{"formula": "SiH₃SiH₂SiH₂–H bond-breaking step Si₃H₈* → SiH₃SiH₂SiH₂* + H* on Si-terminated CoSi₂(111) with 0.7 iPr-dad nm⁻² preadsorbed", "case": "1.49 nm² cell, iPr-dad: 1,4-diisopropyl-1,4-diazabutadiene", "xc": "harmonic transition-state theory on r2SCAN+rVV10//rev-vdW-DF2", "remark": "the same calculation in rev-vdW-DF2 missed its lab check on clean surfaces' barriers", "log10 of the forward rate constant in s⁻¹ (200 °C)": 9.1, "log10 of the forward rate constant in s⁻¹ (300 °C)": 9.7, "log10 of the forward rate constant in s⁻¹ (400 °C)": 10.1, "log10 of the reaction probability per collision from the gas (300 °C, if the layer doesn't block it)": -1.7}
{"formula": "InGaZnO4 (R3m) with Br on 2.78% of the O sites (1.4×10²¹ cm⁻³)", "case": "crystal with Ga and Zn in separate layers, periodic array of neutral dopants, site beside 1 Ga and 3 Zn, at the undoped r2SCAN lattice, site symmetry m, no spin-orbit coupling", "xc": "r2SCAN", "remark": "not checked against measurements", "dopant scattering potential for electrons (rms matrix element times cell volume, between states 0.73 Å⁻¹ apart and 1.51 eV from the band edge) [eV Å³]": 24}
{"formula": "Os", "sg": "P6₃/mmc, #194", "case": "isolated 0.65 nm thick (0001) slab, 3 atomic planes, ordered array of 7.7 F adatoms per nm² on the upper surface, at 300 K, current flow in the [11-20] direction", "xc": "RPBE on rescaled r2SCAN geometries", "remark": "not checked against measurements", "ballistic conductance per width (Fermi level shifted by -0.2 eV) [G₀/nm]": 8.61, "ballistic conductance per width (Fermi level shifted by -0.1 eV) [G₀/nm]": 8.24, "ballistic conductance per width (Fermi level shifted by +0.1 eV) [G₀/nm]": 9.03, "ballistic conductance per width (Fermi level shifted by +0.2 eV) [G₀/nm]": 9.31}
{"formula": "H at the Σ9 (221)[1-10] symmetric tilt grain boundary in bcc W", "case": "one solute atom per 0.90 nm²", "xc": "PBEsol", "remark": "the same calculation in r2SCAN missed its lab check", "segregation energy from an interstitial site in bulk W (negative if bound) (most stable site) [eV]": -0.99}
{"formula": "amorphous SiO₂ surface with 4.1 OH groups per square nanometer", "case": "reaction O-H* + O-InEt2* → (O)2InEt* + C2H6 (later ligand exchange; following O-H* + InEt3 → O-InEt2* + C2H6; the grafted In is bonded to one O and one OH of the surface), slab area 1.45 nm² per cell", "xc": "transition-state theory on HSE06-D3(BJ)//r2SCAN+rVV10", "remark": "r2SCAN+rVV10 missed its lab check on barriers; one patch of a glass that a learned potential made", "log10 of the rate constant of crossing the barrier in s⁻¹ (100 °C)": -3.7, "log10 of the rate constant of crossing the barrier in s⁻¹ (200 °C)": -0.1, "log10 of the rate constant of crossing the barrier in s⁻¹ (300 °C)": 2.2, "log10 of the rate constant of crossing the barrier in s⁻¹ (400 °C)": 3.9}
{"formula": "amorphous gallium-zinc oxide (1:5 Ga:Zn)", "case": "O atom (bonded to 1 Ga and 3 Zn; 2.91 Å from the defect) at interstitial H (charge +1; as a hydroxyl; nearest metals Zn at 2.5 Å, Zn at 2.6 Å, Zn at 2.6 Å, Zn at 2.7 Å and Zn at 2.7 Å)", "xc": "r2SCAN", "remark": "such values missed their lab check; a learned potential made the glass; includes a lasting rearrangement of the glass", "quadrupole coupling C_Q of ¹⁷O [MHz]": -3.80, "field-gradient asymmetry η": 0.35}
{"formula": "GaN (gallium nitride)", "case": "substitutional Ca on the Ga site (Ca_Ga), charge 0, spin 1/2, about Cs symmetry, nucleus: N with 3 Ga at 1.96 to 1.98 Å and 1 Ca at 2.26 Å, with the most spin", "xc": "r2SCAN on HSE06 geometries", "remark": "in a test radical the isotropic part was over 25% off the all-electron value", "isotropic ¹⁴N hyperfine coupling a [MHz]": 41.9, "axial ¹⁴N hyperfine coupling b (A∥ = a + 2b) [MHz]": 29.9}
{"formula": "O vacancy with added H and F near the interface of amorphous HfO₂ on amorphous SiO₂", "case": "0.3 Å deep in a-HfO₂, measured from interface 1", "xc": "HSE06", "remark": "one site in one model; shallow levels aren't counted", "stable charge with the Fermi level at the VBM of amorphous HfO2 [e]": 2, "stable charge with the Fermi level at the CBM of amorphous HfO2 [e]": -2}
{"formula": "reaction Ta(NH3)Cp(CO)3* → TaCp(CO)3* + NH3* on N-terminated ε-TaN(10-11)", "xc": "optB88-vdW//rev-vdW-DF2", "remark": "the same calculation in rev-vdW-DF2 missed its lab check", "activation barrier from the adsorbed reactant [eV]": 0.15}
{"formula": "zinc-blende AlAs", "sg": "F-43m", "case": "Te on As's site next to interstitial H, charge 0, atom: Al with 1 H at 1.67 Å, 3 As at 2.43 Å and 1 Te at 3.13 Å, 1.7 Å from the defect", "xc": "PBEsol ΔSCF on r2SCAN geometries", "remark": "such values missed their lab check, which had only other elements; one k-point can split like atoms by about 0.3 eV", "core-level Al 2p binding-energy shift (relative to the perfect crystal) [eV]": -0.35}
{"formula": "anatase TiO2 (I41/amd) with Si on 1.56% of the Ti sites (4.6×10²⁰ cm⁻³)", "case": "periodic array of neutral dopants, at the undoped r2SCAN lattice, no spin-orbit coupling", "xc": "LAK on r2SCAN geometries", "remark": "the same calculation in HSE06 missed its lab check; other states lie between the host-like edges", "computed change in the band gap on doping (between the host-like band edges) [eV]": 0.006}
{"formula": "GaAs (gallium arsenide)", "sg": "F-43m, #216", "case": "full screw dislocation, Burgers vector 1/2⟨110⟩, line along ⟨110⟩, core structure: shuffle set, in the middle of a six-membered ring, dipole array with cores 20 Å apart", "xc": "r2SCAN", "remark": "this method missed its lab check; the lowest core is split in two, so its energy depends on the cell", "core energy above that of the lowest structure in r2SCAN [eV/Å]": 0.074}
{"formula": "the reaction CO* → C* + O* on Si-terminated NiSi2(111) precovered with 7.8 CO per nm²", "case": "1.15 nm² cell", "xc": "optB88-vdW//rev-vdW-DF2", "remark": "the same calculation in rev-vdW-DF2 missed its lab check on clean surfaces' barriers; the layer has a lower arrangement that the search missed; the surface itself rearranges; the layer is metastable", "energy of the transition state relative to the gas-phase reactant [eV]": 0.79, "energy of the transition state less that on the clean surface, both relative to the gas [eV]": -0.37}
{"formula": "Be/Zr co-doped rocksalt AlN with 4.17% Be and 4.17% Zr on the cation sites", "case": "stress-free, Al₄₄Be₂Zr₂N₄₈ SQS supercell, one configuration", "xc": "r2SCAN+rVV10", "mean Bader charge of Al [e]": 2.54, "mean Bader charge of Zr [e]": 2.38, "mean Bader charge of Be [e]": 1.74, "mean Bader charge of N [e]": -2.50}
{"formula": "a-In–Ga–Zn–O with cation ratio In:Ga:Zn = 5:1:3", "case": "96 O atoms, quenched, defect-free, sample ID 6", "xc": "r2SCAN", "remark": "not checked against measurements; a learned potential made the glass", "standard deviation over atoms of the initial-state O 1s shift [eV]": 0.26, "lowest initial-state O 1s binding-energy shift (relative to their mean) [eV]": -0.58, "highest initial-state O 1s binding-energy shift (relative to their mean) [eV]": 0.65}
{"formula": "amorphous In-Ga oxide (In:Ga = 3:1)", "case": "In atom (with a share of the trapped electrons; neighbours O at 2.19, 2.24, 2.27, 2.58 and 2.64 Å; nearest metal In at 3.08 Å; 1.48 Å from the defect) at an O vacancy (charge 0; the missing O was bonded to 3 In and 1 Ga; nearest metals In at 1.5 Å, In at 2.4 Å, Ga at 2.5 Å, In at 2.6 Å and In at 2.8 Å)", "xc": "HSE06 on r2SCAN geometries", "remark": "such values missed their lab check, which had only other elements; a learned potential made the glass; it may ionize in a larger cell; includes a lasting rearrangement of the glass", "quadrupole coupling C_Q of ¹¹⁵In [MHz]": 246, "field-gradient asymmetry η": 0.53}